With HSE06, we obtain for a Si vacancy close to the SiO2/strained Si0.75Ge0.25(110) interface (in-plane lattice constant of Si) (6.7 Å into the Si0.75Ge0.25 from interface 1, at a site bonded to 2 Ge + 2 Si) (remark: one site in one model; this method missed its lab check) a transition level above valence band of amorphous SiO2 (-1/-2) of 4.64 eV and a transition level below conduction band of amorphous SiO2 (-1/-2) of 2.83 eV.